Computed values

Q: What does r²SCAN give for Cu2HgPbSe4 in I-42m?
A: The theoretical band gap is 0.00 eV.